1. rhombohedral HgMn2C (#166): optB86b-vdW net moment 1.13 μB per atom
2. triclinic FeNaClBr3 (#1): N12 net moment 0.00 μB per atom